Relaxed structures from a DFT study of gaseous Nb(tBu)Cl4; name: (tert-butyl)tetrachloroniobium

They can include metastable forms and fragments. An ion may have rearranged or come apart. Learned potentials proposed many of the starting structures.

The neutral form of Nb(tBu)Cl4 (4 C, 4 Cl, 9 H and 1 Nb atoms, singlet), relaxed in ωB97X-D3(BJ):
18
pbc="F F F"
Nb -0.198 -0.66 1.691
C 0.456 1.52 -0.038
C 0.021 0.068 -0.307
C -1.296 0.016 -1.102
C 1.092 -0.698 -1.105
H 0.607 2.026 -1.008
H 1.408 1.577 0.512
H -0.306 2.091 0.515
H -1.728 -0.997 -1.121
H -1.083 0.305 -2.146
H -2.051 0.702 -0.701
H 1.074 -0.335 -2.147
H 0.894 -1.781 -1.128
H 2.1 -0.543 -0.701
Cl 2.017 -1.307 1.814
Cl 0.253 0.797 3.413
Cl -0.865 -2.827 1.738
Cl -2.394 0.049 1.821

The cation of Nb(tBu)Cl4 (4 C, 4 Cl, 9 H and 1 Nb atoms, charge +1, doublet), relaxed in ωB97X-D3(BJ):
18
pbc="F F F"
Nb -0.351 -1.602 2.948
C 0.469 1.563 -0.035
C 0.158 0.549 -1.046
C -1.235 0.174 -1.282
C 1.214 -0.013 -1.892
H 0.35 2.524 -0.583
H 1.5 1.512 0.337
H -0.275 1.582 0.775
H -1.387 -0.654 -0.555
H -1.418 -0.232 -2.286
H -1.949 0.959 -0.994
H 1.234 0.676 -2.766
H 0.952 -1.003 -2.292
H 2.208 0.005 -1.428
Cl 0.912 -1.692 1.027
Cl 0.878 -0.548 4.493
Cl -1.249 -3.622 3.272
Cl -2.013 -0.176 2.306

The anion of Nb(tBu)Cl4 (4 C, 4 Cl, 9 H and 1 Nb atoms, charge -1, doublet), relaxed in ωB97X-D3(BJ):
18
pbc="F F F"
Nb -0.177 -0.579 1.749
C 0.459 1.484 -0.076
C 0.009 0.031 -0.315
C -1.305 0 -1.107
C 1.075 -0.735 -1.11
H 0.616 1.99 -1.049
H 1.411 1.537 0.478
H -0.296 2.065 0.479
H -1.714 -1.023 -1.162
H -1.122 0.346 -2.145
H -2.076 0.639 -0.657
H 1.116 -0.346 -2.148
H 0.837 -1.811 -1.165
H 2.073 -0.642 -0.663
Cl 2.122 -1.309 1.915
Cl 0.33 0.985 3.453
Cl -0.888 -2.799 1.596
Cl -2.47 0.166 1.929

The neutral form of Nb(tBu)Cl3 (4 C, 3 Cl, 9 H and 1 Nb atoms, doublet), relaxed in ωB97X-D3(BJ):
17
pbc="F F F"
Nb 1.343 0.294 1.153
C -1.562 0.578 0.325
C -0.228 0.053 -0.198
C -0.04 -1.457 -0.003
C 0.102 0.536 -1.608
H -1.597 1.676 0.263
H -1.736 0.292 1.376
H -2.401 0.176 -0.271
H 0.267 -1.964 -0.929
H 0.77 -1.748 0.725
H -0.932 -1.938 0.421
H -0.621 0.13 -2.339
H 0.058 1.635 -1.661
H 1.109 0.221 -1.928
Cl 1.304 2.582 1.062
Cl 3.327 -0.567 0.355
Cl 0.837 -0.5 3.258

The cation of Nb(tBu)Cl3 (4 C, 3 Cl, 9 H and 1 Nb atoms, charge +1, singlet), relaxed in ωB97X-D3(BJ):
17
pbc="F F F"
Nb 1.299 0.317 1.116
C -1.542 0.573 0.359
C -0.231 0.02 -0.203
C -0.043 -1.498 -0.015
C 0.128 0.539 -1.597
H -1.573 1.669 0.284
H -1.716 0.283 1.408
H -2.38 0.167 -0.233
H 0.272 -1.988 -0.946
H 0.753 -1.806 0.72
H -0.948 -1.97 0.392
H -0.591 0.126 -2.325
H 0.062 1.635 -1.639
H 1.134 0.23 -1.924
Cl 1.406 2.525 1.143
Cl 3.218 -0.453 0.303
Cl 0.753 -0.369 3.158

The anion of Nb(tBu)Cl3 (4 C, 3 Cl, 9 H and 1 Nb atoms, charge -1, triplet), relaxed in ωB97X-D3(BJ):
17
pbc="F F F"
Nb 1.42 0.212 1.353
C -1.414 0.677 0.364
C -0.146 -0.022 -0.139
C -0.412 -1.518 -0.344
C 0.325 0.616 -1.451
H -1.241 1.753 0.534
H -1.764 0.241 1.315
H -2.245 0.585 -0.369
H 0.493 -2.045 -0.694
H -0.738 -2.003 0.593
H -1.209 -1.688 -1.101
H -0.446 0.52 -2.248
H 0.536 1.692 -1.325
H 1.246 0.137 -1.826
Cl 1.735 2.577 1.562
Cl 3.321 -0.926 0.443
Cl 0.538 -0.807 3.334
